First-principles data

tetragonal ordered Mg0.4Cd0.6S [I-4m2] was studied in rSCAN, where its mean electron mass equals 0.22 electron masses. Within MACE-MPA-0 (machine-learned potential), rhombohedral GaAg2PdSc4 [R-3m] is found to have a volume of 19.5 Å³ per atom.